PW6B95-D3(BJ)//ωB97X-D3(BJ) (ωB97X-V for some structures) gives an intermediate in the gas-phase ligand-exchange reaction MoBr$_{4}$ + Al(CH$_{3}$)$_{3}$ → Mo(CH$_{3}$)Br$_{3}$ + Al(CH$_{3}$)$_{2}$Br (triplet, with both the old and the new bonds) (remark: not checked against measurements) a ΔH_298 with respect to the isolated reactants of -80.8 kJ/mol. r²SCAN-D4//ωB97X-D3(BJ) predicts that an intermediate of the gas-phase ligand exchange B(CH2CH3)(CH3)2 + Zn(C2H5)2 → B(CH2CH3)2(CH3) + Zn(C2H5)(CH3) (singlet, with both the old and the new bonds) (remark: not checked against measurements) has a ΔH_298 with respect to the isolated reactants of -4.6 kJ/mol. PBE0-D3(BJ)//ωB97X-D3(BJ) gives the reactant complex of the gas-phase ligand exchange WO(C2H5)F3 + Zn(C2H5)2 → WO(C2H5)2F2 + Zn(C2H5)F (singlet) (remark: not checked against measurements) a ΔH_298 with respect to the isolated reactants of -15.8 kJ/mol. ωB97M-V//ωB97X-D3(BJ) gives the reactant complex of the gas-phase ligand exchange ReCl5 + SiH3N(CH3)2 → Re(N(CH3)2)Cl4 + SiH3Cl (triplet) (remark: not checked against measurements; strong spin-orbit coupling is left out) a ΔH_298 with respect to the isolated reactants of -83.1 kJ/mol.